Computed values

At the r2SCAN with HSE06 band edges level, a substitutional chlorine impurity at the fluorine site (Cl_F) in alpha-KHF2 (I4/mcm) (at the allowed chemical potentials that minimize its formation energy) shows a formation energy at the VBM for charge state +1 of -1.04 eV and a formation energy at the VBM for charge state 0 of 0.78 eV.

According to r2SCAN with HSE06 band edges, a substitutional sulfur impurity at the oxygen site (S_O) in BaCO3 (Pmmn) (4e position (0.25, 0.55, 0.63), grown under conditions most conducive to this defect) (remark: further charges may be stable) has a formation energy at the VBM for charge state +1 of 0.49 eV and a formation energy at the VBM for charge state 0 of 1.39 eV.

According to HSE06 with spin–orbit coupling, holes in Ca4GeSi (R-3m) has a Seebeck coefficient α for a doping density of 1e+18/cm³ at 300 K of 831 uV/K, a Seebeck coefficient α for a doping density of 1e+19/cm³ at 300 K of 633 uV/K, a Seebeck coefficient α for a doping density of 1e+20/cm³ at 300 K of 435 uV/K and a Seebeck coefficient α for a doping density of 1e+21/cm³ at 300 K of 240 uV/K.

At the r2SCAN+rVV10 level, InSn2Bi (P4/mmm) shows a lowest plasmon frequency of 12.79 eV.

According to r2SCAN+rVV10 with HSE06 band edges, interstitial indium (In_i) in luzonite-type In0.75Ga0.25As (P-43m) (remark: further charges may be stable) has an unpaired-spin count for q = +3 of 0.00, an unpaired-spin count for q = +2 of 1 and an unpaired-spin count for q = +1 of 0.00.

At the r²SCAN level, PtCuAuZn (Pmmm) shows a principal EFG component Vzz at the Pt site of -11.5 ×10²¹ V/m² and a quadrupole asymmetry parameter for platinum of 0.54.

According to HSE, Ca on Zr's site next to Ga on Zr's site in monoclinic ZrO2 (P21/c) (remark: some electrons of Ga_Zr(-3) may be the host's own; a level of Ca_Zr–Ga_Zr may be missing) has a binding energy of the complex (Fermi energy at the conduction band edge, isolated defects minus complex) of -0.14 eV.

According to r²SCAN, Ir-193 Moessbauer spectrometry of Sr2IrPd3Ge4 (P-4m2) has a ΔEQ(Ir) of -0.50 mm/s, a principal EFG component Vzz at the Ir site of -3.27 ×10²¹ V/m² and a quadrupole asymmetry parameter for iridium of 0.00.